Calculated properties

* vanadium aluminum carbide in No. 194, Sc diffusion by exchange with a vacancy, on Al's site, paired with a vacancy of Al: DFT-r2SCAN μ(Sc) in the lowest-energy state 0 Bohr magnetons, defect relaxation volume in the ground state 5.7 Å^3, d_min(Sc-V) in the lowest-energy configuration 2.77 Å, d_min(Sc-Al) in the lowest-energy configuration 2.91 Å